DFT (PBE) gives the RhBe3(111) surface (Pm-3m) a surface energy per unit area of 1.58 J/m^2.
DFT (r2SCAN) gives the (103) surface of YPdGe2 (Immm) a surface energy per unit area of 1.07 J/m^2.
DFT (r2SCAN) gives the YRh2Sb(110) surface (Fm-3m) a surface energy per unit area of 0.80 J/m^2.
DFT (r2SCAN) gives the SrCuC(20-3) surface (C2/m) a surface energy per unit area of 0.76 J/m^2.
DFT (PBE) predicts that the (0001) surface of KTiO2 (R-3m) has a surface energy per unit area of 0.22 J/m^2.
DFT (r2SCAN) predicts that the Ca3Mg4Ge4(121) surface (Immm) has a surface energy per unit area of 0.80 J/m^2.
DFT (r2SCAN) gives the (10-10) surface of DyBi3O6 (R-3) (remark: perhaps lowered by a distortion) a surface energy per unit area of 0.38 J/m^2.
DFT (r2SCAN) gives the Y2Ru2Al(010) surface (Cmmm) a surface energy per unit area of 1.49 J/m^2.
r²SCAN+rVV10 predicts that the Lu3InSe5(001) surface (P21/m) has a surface energy per unit area of 0.21 J/m^2.
r²SCAN+rVV10 predicts that the Y5IrPt2Sb2(010) surface (Cmcm) has a surface energy per unit area of 0.58 J/m^2.
r²SCAN+rVV10 predicts that the Cs3C8(0001) surface (P-6m2) (same orientation, cut at a different position) has a surface energy per unit area of 0.15 J/m^2.
r²SCAN+rVV10 gives the (11-2) surface of Al4Hf3S12 (C2/m) a surface energy per unit area of 0.67 J/m^2.
DFT (r2SCAN) gives the (110) surface of Os2TiSi (Fm-3m) a surface energy per unit area of 2.80 J/m^2.
DFT (PBE) predicts that the BaNiSn3(103) surface (I4mm) (spin polarisation off) has a surface energy per unit area of 0.64 J/m^2.
r²SCAN+rVV10 gives the NP-LaPdSn(101) surface a surface energy per unit area of 1.01 J/m^2.
DFT (r2SCAN) gives the (0001) surface of Li2Cu3Ge (R-3m) (another cut) a surface energy per unit area of 0.98 J/m^2.